Simulation summary

Formula  Symmetry  Functional  Theoretical band gap [eV]
C1 N4 Si2  Aea2  DFT-PBE  4.38